Within transition-state theory on HSE06-D3(BJ)//r2SCAN+rVV10, the reaction [C5H7O2]* + HfCl4 → Cl* + [C5H7O2]HfCl3* at a full inhibitor layer of acetylacetone (enol) (bound by Hacac + OH* → C5H7O2* + H2O; 3.6 per nm²) on amorphous Al2O3 with 7.2 OH/nm² (1.11 nm² cell, gas at 10 Pa) (remark: not checked against measurements; a product has no bond to the surface, and might desorb; an unconfirmed saddle; one patch of a glass that a learned potential made; the slab has a lower form; with estimated vibrations) is found to have a lg(k_rev/s⁻¹), T = 250 °C of -4.6.